First-principles data

1. titanium monosilicide (TiSi) (space group #62), brittle cleavage parallel to the (011) crystallographic plane, FeB-type structure, b < c < a setting, cleaved across a 0.62 Å interplanar gap, Si-terminated on both faces: RPBE on rescaled r2SCAN geometries (remark: not checked against measurements; may be of another magnetic state) relaxed cleavage energy (sum over both faces, 1×1 cell) 3.83 J/m^2, sum of the unrelaxed surface energies of the two cleavage faces (γ1 + γ2) 3.98 J/m^2, critical stress σc for rigid cleavage, estimated at the r²SCAN peak-stress opening 29.8 GPa